Calculated properties

r2SCAN gives VP3 in Pnma an E_form of -0.42 eV/atom.
r2SCAN gives Li8Pb5 in No. 139 a crystallographic density Dx of 6.75 g/cm^3, a ΔE vs. competing phases of 12 meV per atom, an atomisation energy per atom of 2.40 eV/atom and a N(EF) of 0.26 per eV per atom.
r²SCAN+D4 predicts that Li6NBr2F in No. 225 has an E_form of -1.45 eV/atom.
r2SCAN predicts that HfSb in No. 63 has a volume of 22.9 Å³ per atom.
r²SCAN, harmonic gives double perovskite LiLa2SbO6 (element: Sb) a r2SCAN frequency of the lowest optical mode at Γ (negative values denote imaginary frequencies) of 75 cm^-1, a r2SCAN maximum zone-center phonon frequency without the nonanalytic correction of 660 cm^-1, a DFT (r2SCAN) frequency of the lowest-lying period-doubling lattice mode (imaginary taken as negative) of 60 cm^-1, a r2SCAN imaginary soft-mode frequency (most negative value, 0 if none) of 0 cm^-1, a maximum phonon frequency (r2SCAN) of 668 cm^-1 and a ⟨ωph⟩ (r2SCAN) of 322 cm^-1.
PBEsol, from the optical spectrum gives Ca3CuCd5 in P-3m1 (wavelength: 300, thickness: 10) a free-carrier plasma energy of 5.45 eV.
the Bethe-Salpeter equation (on r²SCAN's bands) gives rubidium tribromide in No. 58 (gap: G0W0) an Eb^BSE (lowest singlet exciton) of 2.343 eV, an energy offset ΔE of the lowest optically bright exciton from the lowest singlet state of 1697 meV, an energy of the first non-dark singlet exciton relative to the lowest singlet of 835 meV and a singlet–triplet exchange splitting of the lowest exciton of 559.4 meV.
r²SCAN+rVV10 gives Tl2HgS2 in No. 55 a net magnetic moment μ of 0.00 μB per atom.